Simulation summary

crystal, space group, system, functional, remark, result
H2O + Hf(OH)3(OHfF(OH)2) → HfF(OH)3 + Hf(OH)4 (in water), -, "1 M undissociated species in pure water, implicit solvent only", PBE0-D3(BJ)/SMD//B3LYP-D4, checked against only a few measurements, Gibbs energy of reaction at 25 °C 5.6 kJ/mol
alpha-quartz SiO2, #154, "substitutional Ir on the Si site (Ir_Si), charge 0, spin 3/2, about C1 symmetry, nucleus: O with 2 Si at 1.61 Å, 3.57 Å from the atom with the most spin", r2SCAN on HSE06 geometries, -, quadrupole coupling eQVzz/h of ¹⁷O -5.41 MHz; net spin on the atom (in its Voronoi cell) 0.006 electrons